Within DD-RSH-CAM, a vacancy on the Ca sublattice (VCa) in monoclinic barium calcium aluminum arsenide (Ba<sub>2</sub>CaAl<sub>2</sub>As<sub>4</sub>) (space group C2/m, No. 12) (remark: further charges may be stable) is found to have a (0/2+) defect level above the top of the valence band of 0.26 eV, a (0/2+) defect level below the bottom of the conduction band of 0.64 eV, a (2-/0) defect level above the top of the valence band of 0.58 eV and a (2-/0) defect level below the bottom of the conduction band of 0.33 eV.

the amorphous Al<sub>2</sub>O<sub>3</sub>–GaN interface was studied in r²SCAN with hybrid band edges (remark: a learned potential made the glass; this method missed its lab check), where its valence-edge offset (barrier for holes from GaN into Al<sub>2</sub>O<sub>3</sub>) equals 1.421 eV. Experimentally, the interface of GaN with Al2O3 has a valence band offset of 1.2 eV (GaN's edge is the higher, ALD Al2O3, F-N plot).

Within r²SCAN+rVV10 with HSE06 band edges, Pna21 BiInO3(110) on Fm-3m SrO(100) (remark: this method missed its lab check) is found to have a ΔE<sub>c</sub> (BiInO<sub>3</sub> relative to SrO) of -1.13 eV.

Within r2SCAN, pyrochlore bismuth iridate is found to have an electric field gradient (EFG) V<sub>zz</sub> at bismuth nuclei of -7.29 ×10²¹ V/m², a modulus of the bismuth nuclear quadrupole coupling e²Qq/h of 74.4 MHz, a maximum bismuth nuclear quadrupole resonance (NQR) frequency of 12.4 MHz, an electric field gradient (EFG) V<sub>zz</sub> at iridium nuclei of -13.5 ×10²¹ V/m² and a quadrupole asymmetry parameter for iridium of 0.00.

tetragonal Sr<sub>5</sub>Pd<sub>3</sub> intermetallic (space group I4/mcm, No. 140) was studied in r2SCAN, where its electron population outside the atomic regions per formula unit equals 0.06.

Within r²SCAN with HSE06 band edges, Bi vacancy in Bi2O2(SeO4) (space group Ccce) (in equilibrium with the phases into which the crystal would decompose) (remark: further charges may be stable) is found to have a defect formation energy ΔH<sub>D</sub>,q (q = +2, E<sub>F</sub> = E<sub>V</sub>) of 1.74 eV.

Within r²SCAN + spin-orbit coupling, negative charge carriers (e⁻) in trigonal bismuth tin sulfide (Bi<sub>2</sub>Sn<sub>5</sub>S<sub>8</sub>) (space group P-3m1, No. 164) (remark: The undoped crystal's own electrons and holes change the coefficient by 10 μV/K or more up to 10²⁰ per cm³ at 300 K, up to 10²⁰ at 600 K and up to 10²⁰ at 900 K, and the second set's often at heavier doping and lower temperature too. Those values, of which some even have their sign reversed, hang on the overlap, and on giving electrons and holes the same relaxation time. r2SCAN can close a real gap. HSE06 gives these bands no gap) is found to have a maximum power factor divided by relaxation time at 300 K of 3.9 ×10¹⁰ W/(m K² s), a maximum power factor divided by relaxation time at 600 K of 9.7 ×10¹⁰ W/(m K² s) and a maximum power factor divided by relaxation time at 900 K of 15 ×10¹⁰ W/(m K² s).

orthorhombic As1 Mg1 Sb1 Sr2 (space group Cmc2<sub>1</sub>, No. 36) was studied in HSE06 + spin-orbit coupling, where its σ/τ (undoped, 600 K) equals 1e-05 ×10¹⁸ per Ω m s.

rhombohedral barium strontium gold iodide (BaSrAuI) (space group R3m, No. 160) was studied in r²SCAN+rVV10, where its electric field gradient (EFG) V<sub>zz</sub> at gold nuclei equals 7.22 ×10²¹ V/m², its quadrupole asymmetry parameter for gold equals 0.00, its modulus of the gold nuclear quadrupole coupling e²Qq/h equals 95.6 MHz and its maximum gold nuclear quadrupole resonance (NQR) frequency equals 47.8 MHz.

hexagonal scandium iron aluminum silicide (Sc<sub>3</sub>FeAl<sub>3</sub>Si<sub>2</sub>) (space group P-62m, No. 189) was studied in r2SCAN, where its Néel point equals 148 K and its min. magnon speed equals 30 km s⁻¹.

Within r²SCAN + spin-orbit coupling, CuFeS4 (space group P2/m) is found to have a MAE/V of 0.024 MJ/m³ and a MCA energy of 0.013 meV per magnetic atom.

Within r²SCAN + spin-orbit coupling, FeCoGaAl (space group I-4m2) is found to have a MAE/V of -0.083 MJ/m³ and a MCA energy of -0.012 meV per magnetic atom.